Al2In4NSb3As2 (Pm, no. 6); HSEsol; mixing enthalpy with respect to Pm In4Al2NSb5 and Pm In4Al2NAs5 -0.898 meV/atom